First-principles data

PBEsol run on Ba3Fe2BiO9 (P-3m1), neutral barium-site vacancy (site 1 of 2), 30-atom simulation cell finished: density of states N(E) averaged over approximately EF ± 0.4 eV = 0.232 states/eV per atom, spin polarisation of the electronic states near the Fermi level = -29.11 %, total magnetic moment per cell = 12.17 μ_B, largest on-site spin moment = 2.307 μ_B
PET-OMAD-S (machine-learned potential) run on ZrWO4 (I41/amd), (110) facet, slab thickness = 3.5 Å finished: surface energy σ = 1.03 J m-2